DFT results

r2SCAN meta-GGA run on CdCa₃O₄ (No. 47), -1.5% biaxial (001) strain at constant perpendicular cell length finished: theoretical Eg (direct) = 3.455 eV
PET-OMAD-S (machine-learned potential) run on AlAuTa (No. 107) finished: enthalpy of formation = -0.3 eV atom⁻¹
DFT-LDA run on Mo2PtNi (P4/mmm) finished: enthalpy of formation = -0.2 eV atom⁻¹
WC run on ordered Cs₀.₅K₀.₂₅Rb₀.₂₅AuSe (No. 44), +2% uniaxial strain parallel to [100] finished: theoretical Eg (direct) = 1.930 eV
DFT (PBEsol) run on NiNbGe (No. 189) finished: shear sound speed (polycrystalline) = 3.344 km s⁻¹, θD from elastic constants = 461.1 K
HSE06 hybrid DFT run on YTaN2 (R-3m) (remark: without LO-TO splitting) finished: highest phonon wavenumber at q = 0 (without LO–TO splitting) = 551 cm-1
DFT (PBEsol) run on Ge2N2O (Imm2), +0.8% biaxial strain in the (001) plane finished: E(ε) − E(0) = 1.122 meV/atom, average in-plane normal stress (+ tensile, − compressive) = 1.675 GPa
r2SCAN meta-GGA run on alpha-Bi2O3 (P21/c) (remark: without LO-TO splitting) finished: highest phonon wavenumber at q = 0 (without LO–TO splitting) = 543 cm-1
r2SCAN meta-GGA run on WSnCu₆Se₄S₄ (No. 44), +1.6% (010) biaxial strain finished: E(ε) − E(0) = 3.274 meV/atom, average in-plane normal stress (+ tensile, − compressive) = 1.543 GPa
GAM run on MoW₂Nb₂Ta (No. 38) finished: DOS within ~0.2 eV of EF = 0.782 states/eV per atom
DFT (PBEsol) run on ordered In₂CS₀.₅Se₀.₅ (No. 82) finished: elastic modulus C13 = 67.94 GPa, elastic modulus C33 = 108.5 GPa, elastic modulus C44 = 51.48 GPa, ν (Hill average) = 0.309, longitudinal sound velocity vl (polycrystalline) = 4.728 km s⁻¹, shear sound speed (polycrystalline) = 2.487 km s⁻¹
HSE06 hybrid DFT run on ordered In₀.₅Ga₀.₂₅Al₀.₂₅Sb (No. 156) (remark: doubtful) finished: theoretical Eg (direct) = 0.253 eV
HSE03 run on InAgMgTe₃ (No. 8) finished: volume per atom = 34 Å3/atom
r2SCAN-L run on Al₃Ba₃Ge₂SbO₁₄ (No. 150) finished: conduction-band effective mass = 0.45 m_e
r2SCAN meta-GGA run on InCsH₄ (No. 216) finished: enthalpy of formation = -0.1 eV atom⁻¹
DFT (PBEsol) run on Fe₇Pd₂ (No. 162), at the lattice parameters of Co₂Fe₇ (remark: doubtful: the cells may be in different spin or electronic states, so their differences needn't come from the stated change) finished: lowest q = 0 optical phonon frequency ν_opt (minus sign if imaginary) = 134.0 cm-1